Computed values

## L10 CoNi [P4/mmm]
TPSS results
DOS near E_F (about ±0.4 eV): 1.026 states/eV per atom
spin polarization ratio near the Fermi energy: -70.12 %
highest spin moment of any atom: 1.702 μB
expt.: CoNi (Fm-3m): ordered moment 1.8 μB (for Co, neutron diffraction)

## Mg₂ZnCuO₄ (magnesium zinc copper oxide) [Pm]
GGA-PBEsol results
remark: doubtful: the cell and its end members may not have kept one structure
formation energy referenced to the Pmn21 phases of MgZnO₂ and MgCuO₂: 85.71 meV/atom